{"compound": "bond scission in RuCl2(CO)3* to give RuCl2(CO)2* and CO* on Al-terminated RuAl(100) with a pre-existing Ru adlayer of 22.3 atoms per nm²", "system": "1.07 nm² cell", "method": "rev-vdW-DF2", "remark": "the layer has a lower arrangement that the search missed; the barrier may be too high, as the path starts above the reactants' lowest state; the layer rearranges into a lower form than its reference; the layer is metastable", "dTS(Ru-C), breaking bond [angstrom]": 2.42, "modulus of the imaginary harmonic frequency of the transition structure on a rigid slab [1/cm]": 108, "q_Bader(ads) at the TS [e]": -1.14, "ZPE(TS) − ZPE(reactant state) [eV]": -0.02}
{"compound": "the reaction Ru(dmbd)(CO)3* → Ru(dmbd)(CO)2* + CO* on Ru(10-15) precovered with 11.8 H per nm²", "system": "1.69 nm² cell, dmbd: 2,3-dimethylbutadiene", "method": "rev-vdW-DF2", "dTS(Ru-C), breaking bond [angstrom]": 2.63, "modulus of the imaginary harmonic frequency of the transition structure on a rigid slab [1/cm]": 34, "q_Bader(ads) at the TS [e]": -1.17, "ZPE(TS) − ZPE(reactant state) [eV]": 0.01}